Formula  Space group  Method  Strong-absorption edge at α = 10 × 10⁴ cm⁻¹ [eV]  Reflectance (589 nm) [%]  n(589 nm)  Extinction coefficient k at 589 nm  n(193 nm)  Extinction coefficient k at 193 nm
Ca2MgTe3  Immm  DFT (PBEsol)  2.773  29.10  3.340  0.089  1.252  2.261